DFT results

According to ωB97X-D3(BJ), gaseous IrOBr3 (name: tribromooxoiridium) has a Ir-O distance of 1.661 Å, a Ir-Br distance (center to ligand) of 2.351 Å, a Br-Ir-Br angle of 98 degrees and a Br-Ir-O angle of 119 degrees.
At the r2SCAN+rVV10 level, wz-AlN with a cation-site Gd concentration of 8.33% (stress-free, one quasi-random Al44Gd4N48 cell) (remark: not checked against measurements) shows a lattice constant a of 3.169 Å and a lattice constant c of 5.035 Å.
According to HSE06, a lutetium-on-hafnium substitution in polar orthorhombic HfO2 (No. 29) (in its lowest form at each charge) (remark: not checked against measurements) has a relaxation volume (charge -1, Fermi level at the valence band top) of 5.4 Å³, a relaxation volume (charge -1, Fermi level at the conduction band bottom) of 4.0 Å³, a slope of the formation energy with tensile biaxial strain in the (001) plane (charge -1, Fermi level at the valence band top) of -96 meV/% and a slope of the formation energy with tensile strain under uniaxial stress along [100] (charge -1, Fermi level at the valence band top) of -6 meV/%.
At the ωB97M-V/SMD//B3LYP-D4 with 12 explicit outer waters level, the aqueous half-reaction [RuO4] + e⁻ ⇌ [RuO4]⁻ (remark: the method's mean absolute error on like measurements is 0.19 V) shows a standard reduction potential vs SHE of 1.45 V.
According to HSE06-D3(BJ)//r2SCAN+rVV10, the reaction Mo(CO)6 → MoC6O6(NH2)* (in which the surface's Si-N bond parts, with what it took from the surface in brackets) on amorphous Si3N4 surface with 4.3 NH2 nm⁻² and 4.3 NH nm⁻² (1.16 nm² cell) (remark: not checked against measurements; its edge-sharing tetrahedra may be unusually reactive; one patch of a glass that a learned potential made; the slab has a lower form) has a reaction energy (from the separated reactants to the adsorbed products, with the surface annealed) of -0.71 eV.
At the PBEsol level, Cu on Ru's site in hcp Ru (P63/mmc) (remark: this method missed its lab check) shows a lowest principal value of the elastic dipole (positive if it expands the crystal) of -3.0 eV, a middle principal value of the elastic dipole (positive if it expands the crystal) of -3.0 eV and a highest principal value of the elastic dipole (positive if it expands the crystal) of -2.0 eV.
According to r2SCAN+rVV10//rev-vdW-DF2, the surface reaction cyclo[C(CHCH3)CHCHCHCH](ads) → cyclo[C(CHCH2)CHCHCHCH](ads) + H(ads) on Rh(211) (remark: the same calculation in rev-vdW-DF2 missed its lab check; the slab's lower magnetic state isn't used) has an activation barrier from the adsorbed reactant of 0.31 eV and an energy of the transition state relative to the gas-phase reactant of -3.86 eV.
At the G0W0@r2SCAN + r2SCAN relaxation energies level, Hf on C's site in 4H-SiC (P63mc) (on the 2b site with 4 Si neighbours at a mean 1.88 Å) (remark: spin-orbit coupling matters here, and is left out; less sure for a partly filled d or f shell; the host's gap may be too narrow; not converged with the cell's size; not checked against measurements) shows a transition level above valence band (+2/+1) of 2.04 eV, a transition level above valence band (+1/0) of 2.45 eV and a transition level above valence band (0/-1) of 3.06 eV.